Calculated properties

With r²SCAN, we obtain for LiPd2Sn (space group Fm-3m) (remark: not checked against measurements; the lattice has imaginary phonons at 295 K in one or more functionals) a Li s-state weight in the summed PDOS at EF of 2 %, a Li p-orbital share of the PDOS at EF of 2 %, a Pd s-state weight in the summed PDOS at EF of 9 %, a Pd p-orbital share of the PDOS at EF of 3 %, a Pd d-orbital share of the PDOS at EF of 44 % and a Sn s-state weight in the summed PDOS at EF of 4 %.
Calculations on LaCu2 (space group P6/mmm) with r²SCAN (remark: not checked against measurements) yield a Cu d-orbital share of the PDOS at EF of 9 %.